First-principles data

r2SCAN meta-GGA run on HfZrO4 [No. 7], Si-for-Hf substitution neighboring a H interstitial, polar orthorhombic phase, Hf and Zr in alternate (001) planes, charge +1, C1 symmetry, local vibrational mode: the highest of 2, mainly a stretch of O-H (remark: the structure may be metastable in r2SCAN; the neighbours' giving way would lower it by roughly 1%) finished: anharmonic fundamental wavenumber (along this mode alone) = 3313 cm-1, anharmonic first-overtone wavenumber = 6408 cm-1, anharmonic fundamental wavenumber (with D in place of H) = 2450 cm-1, anharmonic H/D wavenumber ratio = 1.352, anharmonic change of the wavenumber (from the harmonic one) = -5.8 %
r2SCAN meta-GGA run on bixbyite In2O3 [No. 206], N-for-O substitution neighboring a H interstitial, charge 0, C1 symmetry, local vibrational mode: the highest of 4, mainly a stretch of N-H finished: anharmonic fundamental wavenumber (along this mode alone) = 3172 cm-1, anharmonic first-overtone wavenumber = 6181 cm-1, anharmonic fundamental wavenumber (with D in place of H) = 2346 cm-1, anharmonic H/D wavenumber ratio = 1.352, anharmonic change of the wavenumber (from the harmonic one) = -4.7 %
r2SCAN meta-GGA run on cubic diamond (C), N at a substitutional site neighboring a H interstitial, charge 0, C3v symmetry, local vibrational mode: the highest of 2, mainly a stretch of C-H finished: anharmonic fundamental wavenumber (along this mode alone) = 3257 cm-1, anharmonic first-overtone wavenumber = 6463 cm-1, anharmonic fundamental wavenumber (with D in place of H) = 2391 cm-1, anharmonic H/D wavenumber ratio = 1.362, anharmonic change of the wavenumber (from the harmonic one) = -3.0 %
r2SCAN meta-GGA run on m-HfO2, N-for-O substitution neighboring a H interstitial, charge +2, at a 3-fold site of O, C1 symmetry, local vibrational mode: the highest of 3, mainly a stretch of N-H finished: anharmonic fundamental wavenumber (along this mode alone) = 3252 cm-1, anharmonic first-overtone wavenumber = 6349 cm-1, anharmonic fundamental wavenumber (with D in place of H) = 2406 cm-1, anharmonic H/D wavenumber ratio = 1.352, anharmonic change of the wavenumber (from the harmonic one) = -4.4 %
r2SCAN meta-GGA run on h-BN [P63/mmc], interstitial H next to interstitial H, at the measured lattice, charge 0, nearly C2h symmetry, local vibrational mode: the only one, mainly a stretch of H-H finished: anharmonic fundamental wavenumber (along this mode alone) = 4219 cm-1, anharmonic first-overtone wavenumber = 8197 cm-1, anharmonic fundamental wavenumber (with D in place of both H) = 3034 cm-1, anharmonic H/D wavenumber ratio = 1.390, anharmonic change of the wavenumber (from the harmonic one) = -5.3 %
r2SCAN meta-GGA run on α-Al2O3 [No. 167], C-for-O substitution neighboring a H interstitial, charge +1, C1 symmetry, local vibrational mode: the highest of 3, mainly a stretch of C-H finished: anharmonic fundamental wavenumber (along this mode alone) = 3083 cm-1, anharmonic first-overtone wavenumber = 6044 cm-1, anharmonic fundamental wavenumber (with D in place of H) = 2284 cm-1, anharmonic H/D wavenumber ratio = 1.350, anharmonic change of the wavenumber (from the harmonic one) = -3.8 %